Cs₄Li₄SeS₃ (space group #8) by r2SCAN (remark: doubtful: the cell and its end members may not have kept one structure) => alloy formation enthalpy from the Cmcm parent compounds CsLiSe and CsLiS 0.857 meV/atom